Calculated properties

DD-PBE0 on HSE06 geometries predicts that Zn_La in hexagonal La2O3 in P-3m1, trigonal (charge +1, spin 1, about Cs symmetry, nucleus: La with 7 O at 2.34 to 2.77 Å, 2.76 Å from the atom with the most spin) (remark: a lower, rearranged state exists; the isotropic part lacks core polarization) has an isotropic ¹³⁹La hyperfine coupling a of -10.6 MHz and an axial ¹³⁹La hyperfine coupling b (A∥ = a + 2b) of 0.85 MHz.